DFT results

- dissociation step *IrCl(CO)3 → *IrCl(CO)2 + *CO on B/Ir(111) with 21.3 B atoms per nm² already on the surface, cell cross-section 1.03 nm^2: optB88-vdW//rev-vdW-DF2 (remark: the same calculation in rev-vdW-DF2 missed its lab check on clean surfaces' barriers; the barrier may be too high, as the path starts above the reactants' lowest state; the search may have missed a lower arrangement of the layer) E_TS relative to the gas-phase reactant -1.42 eV, difference in gas-referenced transition-state energy between the covered and clean surfaces (covered − clean) 1.79 eV
- splitting of surface-bound CH3CH(CH3)OH into surface-bound CH3CH(CH3)O and H on the rhodium (111) surface already carrying 1.9 cyclopentadienyl ligands per square nanometer, cell cross-section 1.57 nm^2: RPBE//rev-vdW-DF2 (remark: any barrier to entering the layer is left out) E_TS relative to the gas-phase reactant 1.17 eV
- dissociation of adsorbed CH3OH into CH3O* and H* on Ru(10-15) carrying 0.6 p-cymene per nm², 1.69 nm² cell, cymene: p-cymene: RPBE//rev-vdW-DF2 (remark: the search may have missed a lower arrangement of the layer; any barrier to entering the layer is left out) E_TS relative to the gas-phase reactant 0.47 eV
- the reaction Mo(acac)3* → Mo(acac)2* + acac* on Mo(110) precovered with 9.1 O per nm², 1.75 nm² cell, acac: acetylacetonate: RPBE//rev-vdW-DF2 (remark: a lower path may have been missed) E_TS relative to the gas-phase reactant 0.67 eV